We ran rMS-RPBEl on In2GaP3 (#12) and found that its mean density of states in a window of roughly ±0.4 eV centred on E_F is 0.469 states/eV per atom.
We ran DFT-PBEsol on a (100) film of HfMo2Ga2 (about 10 Å thick (on the ordered crystal's own axes), with In for the outermost Ga) and found that its work function Φ is 4.44 eV.
We ran OFR2 on the neutral V_Hf defect (next to 3 S, 1 Se and 2 Te) in Hf4S5Se2Te (#8) (24-atom supercell) (remark: doubtful: the average over energy may be far from the value at the Fermi level itself, and can even change the other way) and found that its mean density of states in a window of roughly ±0.4 eV centred on E_F is 0.042 states/eV per atom.
We ran DFT-PBEsol on the neutral V_Co defect in CoCuSn2 (#187) (32-atom supercell) and found that its mean density of states in a window of roughly ±0.4 eV centred on E_F is 0.679 states/eV per atom.
When a (11-20) slab of Nb3VN4 (#156) (thickness t = 7.8 Å) is calculated with HSE12+SOC, the work function Φ is 3.82 eV.
We ran HSE06+D3 on Pt4S3Se5 (#8) and found that its average spacing between neighboring layers is 5.179 angstrom.
We ran PET-OMat-S (machine-learned potential) on Mg substituting for Cu in Cu2HgSnS4 (I-42m) (1 in 8) and found that its ΔE_sub is -1.67 eV.
When Se substituting for Te in AgGaSTe (I212121) (1 in 8) is calculated with DFT-HSE06 (remark: doubtful: it includes the strain energy of another functional's geometry), the ΔE_sub is -0.43 eV.
We ran DFT-PBEsol on SnGe2N4 (I-42d) and found that its theoretical widest band gap in the vicinity of the Fermi level is 1.040 eV and its theoretical energy separation between the highest filled and lowest empty states is 1.040 eV.
We ran DFT-HSE06 on a (11-20) slab of Rb4BeP2 (#166) (thickness t = 11.5 Å) and found that its theoretical E_g^dir is 1.024 eV.
When the (11-20) surface of Ti4NiGaN2 (P-6m2) (7.4 Å film) is calculated with DFT-PBEsol, the γ_surf is 2.23 J/m^2.
We ran r²SCAN+SOC on the Te_As defect (site 1 of 2) in Y4As3Sb (#65) (1-in-12 replacement) and found that its mean density of states in a window of roughly ±0.4 eV centred on E_F is 0.122 states/eV per atom.